{"formula": "Ca2Pd3AuSi4", "sg": "C222", "xc": "PBEsol", "average bond length from Au to its 4 closest atoms [angstrom]": 2.508}